Computed values

* Ag3AuS2 (space group R32): HLE16 CBM effective mass 0.51 m_e
* Pb₂Zn₂Se₃Te (space group C2, #5): DFT (r2SCAN) CBM effective mass 0.45 m_e
* MgZn₃S₃Te (space group P3m1, #156): DFT (PBEsol) CBM effective mass 0.16 m_e
* Al₆WO₁₂ (space group R3̄, #148): hybrid DFT (HSE06) (remark: doubtful) CBM effective mass 5.91 m_e